Computed values

Calculations on B on O's site in HfSiO4 (space group I41/amd) with DD-RSH-CAM yield a distance between B and its nearest neighbor Si in the -3 charge state of 1.79 angstrom and a displacement of B from the lattice site in charge state -3 of 0.32 angstrom.